Computed values

W2C (P-31m), Bi on C's site, the lowest of the inequivalent sites by DFT (r2SCAN) => Bader charge on Bi -0.01 e, magnetic moment on the Bi atom 0 Bohr magnetons, relaxation volume ΔV_rel 20.4 Å^3, shortest bismuth-tungsten distance 2.52 Å, shortest bismuth-carbon distance 2.99 Å
ZrB₂ (No. 191), Bi(Zr) defect by DFT (r2SCAN) => Bader charge on Bi 0.94 e, magnetic moment on the Bi atom 0 Bohr magnetons, relaxation volume ΔV_rel 8.2 Å^3, shortest bismuth-boron distance 2.63 Å, shortest bismuth-zirconium distance 3.17 Å